Computed values

the aqueous cleavage of the Si-O bond of Si(OH)3-OH by OH⁻, 2 further explicit waters, etchant at 1 mol/L, associative path by ωB97M-V/SMD//B3LYP-D4 (remark: this method missed its lab check) => gas-phase electronic component of the free-energy barrier at 25 °C 47.3 kJ mol⁻¹, continuum solvation contribution to the Gibbs energy of activation at 25 °C 0.9 kJ mol⁻¹, ZPE correction to the activation free energy at 25 °C -3.9 kJ mol⁻¹, thermal enthalpy term in the activation free energy at 25 °C -1.3 kJ mol⁻¹, -TΔS term in the Gibbs free energy barrier at 25 °C 2.8 kJ mol⁻¹
wurtzite AlN in P63mc, Ge on Al's site next to interstitial H, charge -1, spin 1/2, about Cs symmetry, nucleus: Al with 4 N at 1.87 to 1.90 Å, 6.23 Å from the atom with the most spin, mean of 2 alike by PBEsol on HSE06 geometries (remark: this charge is never the stable one) => ²⁷Al nuclear quadrupole coupling constant (NQCC) 2.21 MHz, site spin magnetisation (Voronoi-cell integration) 0.002 electrons